Computed values

Formula & Space group & Case & Method & Remark & ΔE$_{sub}$ [eV] \\
\hline
orthorhombic Zr$_3$CoNiSi$_3$ & Amm2 & Fe$_{Ni}$, 1 in 6 & HSE06 & - & 1.8 \\
PdIn & Pm-3m & Cr substituting for Pd, 1 in 16 & r2SCAN & - & 1.6 \\
hexagonal Ba$_5$InAl$_5$ & P$\bar{6}$m2 & Cd$_{Al}$ (4-fold site), 1 in 15 & PBEsol & - & 0.2 \\
RuCu3Al4 & P4/mmm & In substituting for Al, 1 in 16 & HSE06 & - & 1.1 \\
trigonal AgZnGa & P3m1 & Ge$_{Ga}$, 1 in 9 & WC & doubtful: it includes the strain energy of another functional's geometry & 0.4 \\
triclinic La$_2$Cu$_2$P$_3$ & P$\bar{1}$ & S$_{P}$ (8-fold site), 1 in 12 & r2SCAN & - & -0.8 \\
rhombohedral KIBr$_2$ & R$\bar{3}$m & Se$_{Br}$, 1 in 14 & r2SCAN+rVV10 & doubtful: it includes the strain energy of another functional's geometry & 1.9 \\
Hf3VIr12 & P4/mmm & Au substituting for Ir (site 2 of 5), 1 in 24 & r2SCAN+SOC & doubtful: it includes the strain energy of another functional's geometry & 1.2 \\
NbVC & P3m1 & P substituting for C (next to 6 V), 1 in 12 & SOGGA11 & doubtful: it includes the strain energy of another functional's geometry & 1.0 \\
cubic MgYAu$_2$ & Fm$\bar{3}$m & In$_{Au}$, 1 in 16 & MACE-MPA-0 (machine-learned potential) & - & 0.8 \\
rhombohedral In$_2$GaAs$_3$ & R3 & Fe$_{Ga}$ (site 1 of 2), 1 in 4 & SevenNet-l3i5 (machine-learned potential) & - & 1.4 \\
Ti$_2$ZnN MAX phase & - & Ni$_{Zn}$, 1 in 8 & PBEsol & - & 0.6 \\
tetragonal Sr$_8$Sb$_5$Te & I$\bar{4}$ & Ge$_{Sb}$ (site 1 of 2), 1 in 10 & r2SCAN & - & 2.0 \\
In5AlP5Sb & P3m1 & Si substituting for P (site 2 of 5), 1 in 15 & MACE-MPA-0+D3(BJ) (machine-learned potential) & - & 1.3 \\
hexagonal Y$_2$PtSi$_3$ & P6/mmm & Zr$_{Y}$ (next to 12 Si), 1 in 8 & BEEF-vdW & doubtful & 0.8 \\
Zr3RuRh2 & P-3m1 & Sc substituting for Zr (next to 5 Rh and 3 Ru), 1 in 18 & r2SCAN & - & -0.6 \\
triclinic Ti$_3$Se & P1 & S$_{Se}$, 1 in 8 & PBEsol & doubtful: it relaxed to a cell whose proportions differ from the given one's by over 8% & -0.8 \\
trigonal Hf$_2$CoCu$_3$Al$_2$ & P3m1 & Cd$_{Cu}$ (next to 3 Al, 3 Co, 1 Cu and 4 Hf), 1 in 12 & PBEsol & - & 1.1 \\
orthorhombic ordered AlP$_{0.875}$As$_{0.125}$ & Amm2 & Pb$_{Al}$ (site 6 of 6), 1 in 16 & AM05 & doubtful: it includes the strain energy of another functional's geometry & 2.2 \\
In5GaPSb5 & Cm & Ge substituting for In (site 1 of 5), 1 in 15 & LDA & doubtful: it includes the strain energy of another functional's geometry & 0.8 \\
hexagonal Ni$_2$Ge & P6$_3$/mmc & Sb$_{Ge}$, 1 in 12 & HSE06 & doubtful: it includes the strain energy of another functional's geometry & 0.5 \\
hexagonal Ti$_2$GaN & P6$_3$/mmc & Mo$_{Ti}$, 1 in 16 & OFR2 & doubtful: it includes the strain energy of another functional's geometry & 1.9 \\
cubic Cu$_3$AsS$_4$ & P$\bar{4}$3m & W$_{As}$, 1 in 4 & LDA & doubtful: it includes the strain energy of another functional's geometry & -0.9 \\
tetragonal TiTa$_2$Si$_2$ & P4/mbm & Ge$_{Si}$, 1 in 12 & r2SCAN & - & 0.7 \\
rock salt TaC & Fm$\bar{3}$m & Rh$_{Ta}$, 1 in 16 & vdW-DF-cx & doubtful: it includes the strain energy of another functional's geometry & 4.1 \\
Sc2InAl3N6 & Pmm2 & Hg substituting for Al (site 3 of 3), 1 in 12 & PBEsol & - & 6.9 \\
tetragonal HfTi$_2$N$_3$ & P4/nmm & O$_{N}$ (next to 6 Ti), 1 in 24 & HSE06 & doubtful: it includes the strain energy of another functional's geometry & -1.7 \\
tetragonal MgMn$_2$Rh$_3$ & P4/mmm & Sn$_{Mg}$, 1 in 4 & PBEsol & - & -0.7 \\
tetragonal RhNiSi$_2$ & P4mm & Pt$_{Ni}$, 1 in 8 & MACE-MPA-0 (machine-learned potential) & - & -0.3 \\
LaRuPdSi2 & I-4m2 & Zr substituting for La, 1 in 9 & vdW-DF3-opt1 & - & 0.7 \\
MgSiO$_3$ post-perovskite & - & Ru$_{Mg}$, 1 in 12 & SevenNet-0+D3(BJ) (machine-learned potential) & doubtful & 5.8 \\
rhombohedral AgBS$_2$ & R3c & K$_{Ag}$, 1 in 6 & mBEEF & doubtful: it includes the strain energy of another functional's geometry & -2.4 \\